DFT results

* Rb2LiIrI6 (P-3m1), at a pressure of 4 GPa: PET-OMAD-S (machine-learned potential) (remark: without LO-TO splitting) highest Γ-point phonon frequency 307 1/cm
* BaSrZrS4 (P21/m), cell parameters taken from BaSrTiS4: PBEsol (remark: without LO-TO splitting) highest Γ-point phonon frequency 426 1/cm
* CoZnSn2O6 (R3): r2SCAN (remark: without LO-TO splitting) highest Γ-point phonon frequency 625 1/cm
* NbVSi (P4/nmm): MACE-MPA-0 (machine-learned potential) (remark: without LO-TO splitting) highest Γ-point phonon frequency 318 1/cm